DFT results

AlInAsP (Pmm2); PBE+D3(BJ); shear modulus (Hill average) 35.31 GPa; Young's modulus (Hill average) 90.53 GPa; Poisson's ratio (Hill average) 0.282; Vickers hardness (empirical estimate) 5.332 GPa; longitudinal speed of sound in a polycrystal 5.228 km/s